Crystal; Symmetry; Method; Average Ag-site bond length (12 nearest neighbors) [Å]
AgPt5; C2/m, #12; r2SCAN meta-GGA; 2.813